First-principles data

crystal & case & theory & remark & NQCC C_Q for ¹⁷O [MHz] \\
\hline
a-InGaZnO$_4$ (low density, 4.75 g/cc) & O atom (bonded to 2 In and 2 Zn; 2.98 Å from the defect) at interstitial H (charge +1; as a hydroxyl; nearest metals In at 2.6 Å, In at 2.6 Å, Zn at 2.8 Å, In at 2.8 Å and Zn at 3.0 Å) & LAK on r²SCAN geometries & such values missed their lab check; a learned potential made the glass & -1.63 \\